Au2SbTe2 in P-3m1; r2SCAN+rVV10; shear modulus G 7.3 GPa; modulus of elasticity 20.6 GPa; Poisson's ratio 0.41; ρ_calc 10.1 g cm⁻³; hydrostatic bulk modulus 32.9 GPa; universal anisotropy factor AU 7.8
Sc2Rh5B2Sb in P4/mbm; r2SCAN meta-GGA; shear modulus G 98.4 GPa; modulus of elasticity 255 GPa; Poisson's ratio 0.29; ρ_calc 8.96 g cm⁻³; hydrostatic bulk modulus 205 GPa; universal anisotropy factor AU 0.05